formula & system & theory & remark & result \\
\hline
SiO2 on Si(111) & Si atom (bonded to 1 H at 1.46 Å and 3 O at 1.60 to 1.63 Å; 4.8 Å into the amorphous SiO2 from the interface) in a stack & r2SCAN ΔSCF on HSE06 geometries & atoms' shifts narrowly missed their lab check; one small model of the interface; the frozen core made Si's shifts 12% too large in test molecules; includes this model's interface dipole & Si 2p BE shift (reference: mean Si⁰ peak position inside the Si layer) 3.28 eV \\
c-Si & interstitial Zn atom, charge +2, atom: Si with 4 Si at 2.36 to 2.42 Å and 1 Zn at 2.46 Å, 2.5 Å from the defect & HSE06 ΔSCF on r2SCAN geometries & such values missed their lab check; one k-point can split like atoms by about 0.3 eV; the frozen core may make Si's shifts 10 to 20% too large & binding-energy shift of the Si 2p photoemission peak from its position in the defect-free material 1.00 eV \\